At the r²SCAN level, Ba6NiPd2Au (space group R3) (remark: metallic, and in good metals electrons carry most of the heat) shows a Pugh ratio (K/G) of 2.21, a longitudinal elastic wave velocity (vl) of 2.46 km s⁻¹, a transverse speed of sound of 1.31 km s⁻¹, an average speed of sound of 1.46 km s⁻¹, a characteristic Debye temperature Θ of 127 K and a minimum lattice thermal conductivity of 0.24 W/(m·K).
According to r²SCAN, Mn3Rh4Al (space group Pmmm) (remark: metallic, and in good metals electrons carry most of the heat) has a Pugh ratio (K/G) of 1.90, a longitudinal elastic wave velocity (vl) of 5.89 km s⁻¹, a transverse speed of sound of 3.27 km s⁻¹, an average speed of sound of 3.65 km s⁻¹, a characteristic Debye temperature Θ of 453 K and a minimum lattice thermal conductivity of 1.2 W/(m·K).
At the r²SCAN level, Ba2Al3Ge (space group Pmm2) (remark: metallic, and in good metals electrons carry most of the heat) shows a Pugh ratio (K/G) of 1.26, a longitudinal elastic wave velocity (vl) of 4.74 km s⁻¹, a transverse speed of sound of 2.95 km s⁻¹, an average speed of sound of 3.25 km s⁻¹, a characteristic Debye temperature Θ of 311 K and a minimum lattice thermal conductivity of 0.61 W/(m·K).
At the r²SCAN level, Ca2Au4Ga3Al (space group P-4m2) (remark: metallic, and in good metals electrons carry most of the heat) shows a Pugh ratio (K/G) of 3.39, a longitudinal elastic wave velocity (vl) of 3.65 km s⁻¹, a transverse speed of sound of 1.68 km s⁻¹, an average speed of sound of 1.89 km s⁻¹, a characteristic Debye temperature Θ of 207 K and a minimum lattice thermal conductivity of 0.53 W/(m·K).
At the r²SCAN level, Ag3CuSe2 (space group I4132) shows a Pugh ratio (K/G) of 3.74, a longitudinal elastic wave velocity (vl) of 3.01 km s⁻¹, a transverse speed of sound of 1.34 km s⁻¹, an average speed of sound of 1.51 km s⁻¹, a characteristic Debye temperature Θ of 164 K and a minimum lattice thermal conductivity of 0.42 W/(m·K).
According to r²SCAN, Ca3MgGa2 (space group P4/mmm) (remark: metallic, and in good metals electrons carry most of the heat) has a Pugh ratio (K/G) of 1.56, a longitudinal elastic wave velocity (vl) of 4.65 km s⁻¹, a transverse speed of sound of 2.74 km s⁻¹, an average speed of sound of 3.03 km s⁻¹, a characteristic Debye temperature Θ of 303 K and a minimum lattice thermal conductivity of 0.64 W/(m·K).
At the r²SCAN+U level, Y2CrVO8 (space group F222) shows a Pugh ratio (K/G) of 2.68, a longitudinal elastic wave velocity (vl) of 6.95 km s⁻¹, a transverse speed of sound of 3.47 km s⁻¹, an average speed of sound of 3.89 km s⁻¹, a characteristic Debye temperature Θ of 490 K and a minimum lattice thermal conductivity of 1.4 W/(m·K).
According to r²SCAN, ScTiSi2 (space group Amm2) (remark: metallic, and in good metals electrons carry most of the heat) has a Pugh ratio (K/G) of 1.51, a longitudinal elastic wave velocity (vl) of 7.92 km s⁻¹, a transverse speed of sound of 4.70 km s⁻¹, an average speed of sound of 5.20 km s⁻¹, a characteristic Debye temperature Θ of 610 K and a minimum lattice thermal conductivity of 1.5 W/(m·K).
At the r²SCAN level, SrPt4In6 (space group I-42m) (remark: metallic, and in good metals electrons carry most of the heat) shows a Pugh ratio (K/G) of 2.14, a longitudinal elastic wave velocity (vl) of 3.98 km s⁻¹, a transverse speed of sound of 2.13 km s⁻¹, an average speed of sound of 2.38 km s⁻¹, a characteristic Debye temperature Θ of 251 K and a minimum lattice thermal conductivity of 0.57 W/(m·K).
According to r²SCAN, KVO2(SO4)·3H2O (space group P21) has a Pugh ratio (K/G) of 1.74, a longitudinal elastic wave velocity (vl) of 5.04 km s⁻¹, a transverse speed of sound of 2.87 km s⁻¹, an average speed of sound of 3.19 km s⁻¹, a characteristic Debye temperature Θ of 435 K and a minimum lattice thermal conductivity of 1.3 W/(m·K).
At the r²SCAN level, HfAu2Zn (space group Fm-3m) (remark: metallic, and in good metals electrons carry most of the heat) shows a Pugh ratio (K/G) of 7.20, a longitudinal elastic wave velocity (vl) of 3.47 km s⁻¹, a transverse speed of sound of 1.19 km s⁻¹, an average speed of sound of 1.35 km s⁻¹, a characteristic Debye temperature Θ of 155 K and a minimum lattice thermal conductivity of 0.48 W/(m·K).
At the r²SCAN level, TbPtGe2 (space group Immm) (remark: metallic, and in good metals electrons carry most of the heat) shows a Pugh ratio (K/G) of 2.06, a longitudinal elastic wave velocity (vl) of 4.36 km s⁻¹, a transverse speed of sound of 2.37 km s⁻¹, an average speed of sound of 2.64 km s⁻¹, a characteristic Debye temperature Θ of 293 K and a minimum lattice thermal conductivity of 0.70 W/(m·K).
According to r²SCAN, Ca4Ta2O9 (space group P21/c) has a Pugh ratio (K/G) of 1.83, a longitudinal elastic wave velocity (vl) of 6.49 km s⁻¹, a transverse speed of sound of 3.64 km s⁻¹, an average speed of sound of 4.06 km s⁻¹, a characteristic Debye temperature Θ of 517 K and a minimum lattice thermal conductivity of 1.4 W/(m·K).
According to r²SCAN, Sc2HfIr3 (space group P4/mmm) (remark: metallic, and in good metals electrons carry most of the heat) has a Pugh ratio (K/G) of 2.23, a longitudinal elastic wave velocity (vl) of 4.58 km s⁻¹, a transverse speed of sound of 2.43 km s⁻¹, an average speed of sound of 2.71 km s⁻¹, a characteristic Debye temperature Θ of 315 K and a minimum lattice thermal conductivity of 0.80 W/(m·K).
According to r²SCAN, Pd5SnSe (space group P4/mmm) (remark: metallic, and in good metals electrons carry most of the heat) has a Pugh ratio (K/G) of 4.84, a longitudinal elastic wave velocity (vl) of 4.16 km s⁻¹, a transverse speed of sound of 1.68 km s⁻¹, an average speed of sound of 1.90 km s⁻¹, a characteristic Debye temperature Θ of 221 K and a minimum lattice thermal conductivity of 0.64 W/(m·K).
According to r²SCAN, CaBi4O9 (space group P2/c) has a Pugh ratio (K/G) of 1.94, a longitudinal elastic wave velocity (vl) of 4.10 km s⁻¹, a transverse speed of sound of 2.27 km s⁻¹, an average speed of sound of 2.53 km s⁻¹, a characteristic Debye temperature Θ of 307 K and a minimum lattice thermal conductivity of 0.80 W/(m·K).
According to r²SCAN, NbCo (space group Cmcm) (remark: metallic, and in good metals electrons carry most of the heat) has a Pugh ratio (K/G) of 2.56, a longitudinal elastic wave velocity (vl) of 5.75 km s⁻¹, a transverse speed of sound of 2.91 km s⁻¹, an average speed of sound of 3.26 km s⁻¹, a characteristic Debye temperature Θ of 400 K and a minimum lattice thermal conductivity of 1.1 W/(m·K).
At the r²SCAN level, Ba3Hf2TiO9 (space group P-3m1) shows a Pugh ratio (K/G) of 1.57, a longitudinal elastic wave velocity (vl) of 6.48 km s⁻¹, a transverse speed of sound of 3.80 km s⁻¹, an average speed of sound of 4.22 km s⁻¹, a characteristic Debye temperature Θ of 522 K and a minimum lattice thermal conductivity of 1.4 W/(m·K).
According to r²SCAN, Nb2MoGa2 (space group P4/mbm) (remark: metallic, and in good metals electrons carry most of the heat) has a Pugh ratio (K/G) of 2.05, a longitudinal elastic wave velocity (vl) of 6.04 km s⁻¹, a transverse speed of sound of 3.29 km s⁻¹, an average speed of sound of 3.67 km s⁻¹, a characteristic Debye temperature Θ of 432 K and a minimum lattice thermal conductivity of 1.1 W/(m·K).
According to r²SCAN, Ti4Fe3Ni (space group Pmmm) (remark: metallic, and in good metals electrons carry most of the heat) has a Pugh ratio (K/G) of 1.71, a longitudinal elastic wave velocity (vl) of 5.92 km s⁻¹, a transverse speed of sound of 3.39 km s⁻¹, an average speed of sound of 3.77 km s⁻¹, a characteristic Debye temperature Θ of 474 K and a minimum lattice thermal conductivity of 1.3 W/(m·K).
According to r²SCAN, Ta4BTe5 (space group C2/m) (remark: metallic, and in good metals electrons carry most of the heat) has a Pugh ratio (K/G) of 1.27, a longitudinal elastic wave velocity (vl) of 3.39 km s⁻¹, a transverse speed of sound of 2.10 km s⁻¹, an average speed of sound of 2.32 km s⁻¹, a characteristic Debye temperature Θ of 242 K and a minimum lattice thermal conductivity of 0.52 W/(m·K).
According to r²SCAN, Mg2BN2Cl (space group Pbca) has a Pugh ratio (K/G) of 2.33, a longitudinal elastic wave velocity (vl) of 7.15 km s⁻¹, a transverse speed of sound of 3.74 km s⁻¹, an average speed of sound of 4.18 km s⁻¹, a characteristic Debye temperature Θ of 513 K and a minimum lattice thermal conductivity of 1.4 W/(m·K).
At the r²SCAN level, Dy2Cu2In (space group P4/mbm) (remark: metallic, and in good metals electrons carry most of the heat) shows a Pugh ratio (K/G) of 2.37, a longitudinal elastic wave velocity (vl) of 3.70 km s⁻¹, a transverse speed of sound of 1.92 km s⁻¹, an average speed of sound of 2.15 km s⁻¹, a characteristic Debye temperature Θ of 233 K and a minimum lattice thermal conductivity of 0.56 W/(m·K).
At the r²SCAN level, Ca3MoO6 (space group P21/c) shows a Pugh ratio (K/G) of 1.93, a longitudinal elastic wave velocity (vl) of 7.37 km s⁻¹, a transverse speed of sound of 4.08 km s⁻¹, an average speed of sound of 4.54 km s⁻¹, a characteristic Debye temperature Θ of 578 K and a minimum lattice thermal conductivity of 1.6 W/(m·K).
According to r²SCAN, BaSr2Ga2Si2 (space group Immm) (remark: metallic, and in good metals electrons carry most of the heat) has a Pugh ratio (K/G) of 1.32, a longitudinal elastic wave velocity (vl) of 4.66 km s⁻¹, a transverse speed of sound of 2.86 km s⁻¹, an average speed of sound of 3.16 km s⁻¹, a characteristic Debye temperature Θ of 308 K and a minimum lattice thermal conductivity of 0.62 W/(m·K).
At the r²SCAN level, Sr6Rh2Pt (space group P-31m) (remark: metallic, and in good metals electrons carry most of the heat) shows a Pugh ratio (K/G) of 2.57, a longitudinal elastic wave velocity (vl) of 3.12 km s⁻¹, a transverse speed of sound of 1.58 km s⁻¹, an average speed of sound of 1.77 km s⁻¹, a characteristic Debye temperature Θ of 159 K and a minimum lattice thermal conductivity of 0.32 W/(m·K).
According to r²SCAN+rVV10, ScPSe2S2 (space group P-1) has a Pugh ratio (K/G) of 1.44, a longitudinal elastic wave velocity (vl) of 3.39 km s⁻¹, a transverse speed of sound of 2.04 km s⁻¹, an average speed of sound of 2.25 km s⁻¹, a characteristic Debye temperature Θ of 233 K and a minimum lattice thermal conductivity of 0.50 W/(m·K).
At the r²SCAN+rVV10 level, ZrTiTe3 (space group P21/m) (remark: metallic, and in good metals electrons carry most of the heat) shows a Pugh ratio (K/G) of 1.55, a longitudinal elastic wave velocity (vl) of 3.76 km s⁻¹, a transverse speed of sound of 2.22 km s⁻¹, an average speed of sound of 2.46 km s⁻¹, a characteristic Debye temperature Θ of 244 K and a minimum lattice thermal conductivity of 0.51 W/(m·K).
At the r²SCAN level, HfPd6Ag (space group P4/mmm) (remark: metallic, and in good metals electrons carry most of the heat) shows a Pugh ratio (K/G) of 3.14, a longitudinal elastic wave velocity (vl) of 4.44 km s⁻¹, a transverse speed of sound of 2.10 km s⁻¹, an average speed of sound of 2.36 km s⁻¹, a characteristic Debye temperature Θ of 281 K and a minimum lattice thermal conductivity of 0.77 W/(m·K).
According to r²SCAN, Mg8RuPt2 (space group Immm) (remark: metallic, and in good metals electrons carry most of the heat) has a Pugh ratio (K/G) of 2.23, a longitudinal elastic wave velocity (vl) of 4.70 km s⁻¹, a transverse speed of sound of 2.49 km s⁻¹, an average speed of sound of 2.78 km s⁻¹, a characteristic Debye temperature Θ of 317 K and a minimum lattice thermal conductivity of 0.79 W/(m·K).
At the r²SCAN+rVV10 level, In2Te5 (space group I4/m) shows a Pugh ratio (K/G) of 1.31, a longitudinal elastic wave velocity (vl) of 2.71 km s⁻¹, a transverse speed of sound of 1.67 km s⁻¹, an average speed of sound of 1.84 km s⁻¹, a characteristic Debye temperature Θ of 168 K and a minimum lattice thermal conductivity of 0.32 W/(m·K).
According to r²SCAN, La3Pd4Ge2 (space group C2/m) (remark: metallic, and in good metals electrons carry most of the heat) has a Pugh ratio (K/G) of 4.59, a longitudinal elastic wave velocity (vl) of 3.80 km s⁻¹, a transverse speed of sound of 1.56 km s⁻¹, an average speed of sound of 1.77 km s⁻¹, a characteristic Debye temperature Θ of 185 K and a minimum lattice thermal conductivity of 0.48 W/(m·K).